| crystal | case | method | remark | lg θ_eq for molecular adsorption at 250 °C, with no reactions considered |
|---|---|---|---|---|
| Cu(111) (clean surface) | methoxo(methyl)bis(methylcyclopentadienyl)hafnium adsorbed on a full inhibitor layer of 3-hexyne (bound by hexyne → C6H9* + ½ H2; 2.7 per nm²), less one molecule per cell,, 1.48 nm² cell, gas at 10 Pa | transition-state theory on rev-vdW-DF2//r2SCAN+rVV10 | not checked against measurements; with estimated vibrations | -7.7 |
| bare Ru(0001) | tetraisopropoxohafnium adsorbed on a full inhibitor layer of butanethiol (bound by BuSH → C4H9S* + ½ H2; 5.7 per nm²), 1.57 nm² cell, gas at 10 Pa | transition-state theory on rev-vdW-DF2//r2SCAN+rVV10 | not checked against measurements; with estimated vibrations | -10.0 |
| Mo(110) (clean surface) | trimethylgallium adsorbed on a full inhibitor layer of butanethiol (bound by BuSH → C4H9S* + ½ H2; 5.9 per nm²), 1.54 nm² cell, gas at 10 Pa | transition-state theory on rev-vdW-DF2//r2SCAN+rVV10 | not checked against measurements; with estimated vibrations | -9.5 |
| amorphous HfO2 surface with an OH density of 6.7 nm⁻² | methanesulfonic acid adsorbed, 1.19 nm² cell, gas at 10 Pa | transition-state theory on HSE06-D3(BJ)//r2SCAN+rVV10 | not checked against measurements; one patch of a glass that a learned potential made | -1.4 |